Simulation summary

Compound	System	Functional	Remark	Result
W_5 supported on non-terminated Si(100) with a p(2×2) buckled-dimer structure	most stable cluster geometry obtained, surface reaction not included	DFT-PBEsol	the same calculation in r2SCAN+rVV10 missed its lab check; an atom lies within the surface; a larger cell may hold a lower, longer shape; rests on an intact structure that is metastable against reacting with the surface; a cluster changed between flat and heaped in this method; the flat form isn't level	energy per atom relative to the bulk metal 1.84 eV; E_b/n relative to isolated gas-phase atoms (positive = bound) 7.31 eV; ΔE of fission into supported clusters of size 3 and 2 1.64 eV
a 4-atom Co cluster on bare monoclinic HfO2(-111)	lowest form found, unreacted with the surface	DFT-PBEsol	the same calculation in r2SCAN+rVV10 missed its lab check	energy per atom relative to the bulk metal 2.06 eV; E_b/n relative to isolated gas-phase atoms (positive = bound) 3.76 eV; ΔE of fission into supported clusters of size 2 and 2 2.48 eV